First-principles data

4-layer MoS₂ with AbA BcB CbC BaB stacking (site order: bottom to top, uppercase = anion) was studied in HSE06-D3(BJ) on r2SCAN+rVV10 geometries (remark: not checked against measurements), where its potential step (top vacuum minus bottom vacuum) equals -101.6 mV and its 2D electric polarization along the upward surface normal equals -0.900 pC/m.
N on O's site in amorphous InGaZnO4 (cooled at 270 K/ps) (at an O site originally bonded to Zn at 1.93 Å, In at 2.06 Å, In at 2.13 Å) was studied in HISS (remark: a learned potential made the glass; not checked against measurements, and a related check on crystals missed; one site in one model), where its O vacancy filling energy relative to ½N₂ (q = 0 empty, q = -1 filled, EF at the CBM, negative if exothermic) equals 1.04 eV and its O vacancy filling energy relative to ½N₂ (q = +2 empty, q = -1 filled, EF at the CBM, negative if exothermic) equals 0.67 eV.
Within r2SCAN (VASP), Zr_Ga at the ESF on the (111) plane in cubic GaAs (F4̄3m, No. 216) (charge state +1) is found to have a QTAIM charge of Zr in the site adjacent to the fault plane of 1.8 e, a closest zirconium–arsenic contact at the position nearest the plane of the fault of 2.595 angstrom, a distance of the Zr atom from its nominal position when occupying the site nearest the fault plane of 0.09 angstrom, a Bader charge of Zr far from the fault of 1.7 e, a shortest Zr–As bond length far from the fault of 2.593 angstrom and a distance of the Zr atom from its ideal site in the bulk-like region far from the fault of 0.00 angstrom.
Within RPBE, a pseudomorphic Ni monolayer on Cu(100) (remark: the added element's arrangement is assumed) is found to have a work function of 4.67 eV.
N_O in amorphous In-Ga-Zn-O (In:Ga:Zn = 3:2:1) (mean across sites) was studied in HISS (remark: a learned potential made the glass; not checked against measurements, and a related check on crystals missed), where its O vacancy filling energy relative to ½N₂ (q = 0 empty, q = -1 filled, EF at the CBM, negative if exothermic) equals -0.47 eV and its O vacancy filling energy relative to ½N₂ (q = +2 empty, q = -1 filled, EF at the CBM, negative if exothermic) equals -0.95 eV.
hydrolytic cleavage of the silicon–oxygen bond of the SiO₂ model compound Si(OSiH₃)(OH)₂-OSiH₃ facilitated by aqueous H₂SO₄ (with 3 extra water molecules treated explicitly, 1 mol L⁻¹ preassembled etchant, via an associative pathway) was studied in ωB97M-V/SMD//B3LYP-D4 (remark: this method missed its lab check), where its gas-phase electronic contribution to the activation free energy at 25 °C equals 37.3 kJ mol⁻¹, its solvation part of ΔG_act (continuum model, T = 25 °C) equals -25.5 kJ mol⁻¹, its contribution of the zero-point energy change to the free energy of activation at 25 °C equals 0.5 kJ mol⁻¹, its ΔH_therm contribution to ΔG‡(25 °C) equals -2.4 kJ mol⁻¹ and its −TΔS‡ at 25 °C equals 63.0 kJ mol⁻¹.
hexagonal InAuY (P6̄2m, No. 189) (r2SCAN-optimized geometry) was studied in PBEsol + Boltzmann transport with a constant relaxation time (remark: the same calculation in r2SCAN missed its lab check on Hall coefficients for a constant mean free path; so anisotropic that a polycrystal's value can lie far from the mean), where its ordinary low-field Hall coefficient RH for B ∥ a at 295 K (negative for electrons) equals 3.46 ×10⁻¹⁰ m³/C, its normal Hall coefficient at 295 K in a weak magnetic field parallel to c (negative for n-type conduction) equals 71.8 ×10⁻¹⁰ m³/C and its low-field ordinary Hall constant at 295 K, averaged over field directions (positive if hole-like) equals 26.2 ×10⁻¹⁰ m³/C.
the conversion of (acac)Al(N(CH₃)₂)2* to (acac)Al(N(CH₃)₂)* plus N(CH₃)₂* on IrAl(110) terminated by both Al and Ir atoms (acac: acetylacetonate) was studied in RPBE//rev-vdW-DF2 (remark: this method puts whole depositions too far uphill), where its reaction energy relative to isolated adsorbed species, without coadsorbate interactions equals -1.12 eV.
Within optB88-vdW//r2SCAN+rVV10, an inhibitor layer of 1,3-diisopropylimidazol-2-ylidene (bound by IiPr + H* → C9H17N2*) on methylated a-SiO₂ (SiOCH model) with 2.8 Si-CH₃ and 1.4 OH per nm² (1.45 nm² periodic slab model) (remark: r2SCAN+rVV10 missed its lab check on layers' densities and losses; one more molecule would fit; one patch of a glass that a learned potential made; the slab may have a lower form) is found to have an incremental reaction energy per molecule from 0 to 0.7 molecules per nm² of -1.92 eV and an incremental reaction energy per molecule from 0.7 to 1.4 molecules per nm² of -1.30 eV.
Te-site O in free-standing GaTe single layer was studied in HSE06 hybrid DFT, where its thermodynamically stable charge state with the Fermi level at mid-gap equals 0.00 e and its only stable charge state equals 0.00 e.
Within r2SCAN+rVV10, rutile TiO2 with 1 Pb for Ti and 2 interstitial H in 8 formula units (lowest arrangement found, stress-free, space group Cm) (remark: not checked against measurements) is found to have an average length of the bonds to titanium of 1.926 angstrom, a smallest nearest-neighbor distance around Ti of 1.812 angstrom, an ECoN(Ti) of 5.2, a Δr_max(Ti) from the ideal site of 0.54 angstrom, an average length of the bonds to lead of 2.410 angstrom and a smallest nearest-neighbor distance around Pb of 2.343 angstrom.
a cluster of 3 Mo atoms on TiN(111) where the next N layer is replaced in full by NH (lowest-energy geometry found, no chemical reaction with the support) was studied in r2SCAN+rVV10 (remark: this method missed its lab check; rests on an intact structure that is metastable against reacting with the surface; an idealized termination), where its Eb = [n E_adatom/slab − E_cluster/slab − (n − 1) E_slab]/n equals 0.55 eV, its adatom detachment energy (one atom, final state an isolated adatom) equals 1.31 eV, its formation energy per atom with respect to bulk metal equals 2.86 eV and its cohesive energy per atom of the adsorbed cluster, including its bonding to the surface, vs. free atoms (positive = bound) equals 3.13 eV.
a single W adatom on Si(111), with one CH3 on each top Si atom (before reaction with the surface) was studied in rev-vdW-DF2 (remark: the same calculation in r2SCAN+rVV10 missed its lab check; rests on an intact structure that is metastable against reacting with the surface), where its −E_ads, relative to the free atom (positive for stable adsorption) equals 0.26 eV.
Within PBE0-D3(BJ)//ωB97X-D3(BJ), the gas-phase reaction CH3CH2SH + Si(OCH3)(OSiH3)3 → CH3OH + Si(OSiH3)3(SCH2CH3) (second reactant: a molecular model of a methoxy group; surface modeled: silica) (remark: not checked against measurements) is found to have an enthalpy barrier at 298 K with respect to the free reactants on the singlet potential energy surface of 104.4 kJ mol⁻¹.
An unsupported Ø 1.65 nm nanowire with [101̄0] axial orientation, made of hexagonal Os (P6₃/mmc, No. 194) (72-atom repeat unit) was studied in r2SCAN meta-GGA (remark: not checked against measurements), where its excess energy with respect to bulk at 0 K equals 0.849 eV/atom and its effective surface energy γ_eff at 0 K (excess energy per nominal area) equals 3.99 J/m2.
Within PBE0-D3(BJ)/SMD//B3LYP-D4, the aqueous cleavage of the Si-O bond of Si(NH2)(OH)2-OSiH3 (a cluster model of silicon oxynitride) by OH⁻ (3 further explicit waters, etchant at 1 mol/L, associative path) (remark: this method missed its lab check) is found to have a free energy of the pre-reaction complex with respect to the isolated reactants at 25 °C of -7.7 kJ mol⁻¹, a G_rel of the Si–O bond-forming, H-transfer transition state TS1 (25 °C, zero at separated reactants) of 41.0 kJ mol⁻¹, a G(adduct intermediate) − G(separated reactants) at 25 °C of 14.5 kJ mol⁻¹, a G_rel(TS2) at 25 °C (Si–O bond rupture, isolated reactants = 0) of 28.7 kJ mol⁻¹ and a ΔGPC relative to isolated reactants (T = 25 °C) of -17.7 kJ mol⁻¹.